KNaCd2Bi2 (P4mm) | r2SCAN meta-GGA | calculated energy gap: 0.00 eV
Nb7V (I4/mmm) | DFT-LDA | calculated energy gap: 0.00 eV
BaO (barium monoxide) (P63mc), on the lattice of PbO | DD-RSH-CAM | calculated energy gap: 4.44 eV; vs experiment: unstrained BaO (Fm-3m): band gap = 4.2 eV (single crystal)
CdGeBr4 (C2/m) | evGW0@r2SCAN | calculated energy gap: 3.94 eV
TiV5 (P2/m) | DFT-LDA | calculated energy gap: 0.00 eV
Al5As2Sb3 (I-4m2), -2% biaxial strain in the (001) plane | HSE06 hybrid DFT | calculated energy gap: 1.42 eV
Ir6RuHf (P4/mmm) | HISS | calculated energy gap: 0.00 eV
Ag2CaBaTe2F2 (P4mm), at 2 GPa | GLLB-SC | calculated energy gap: 2.76 eV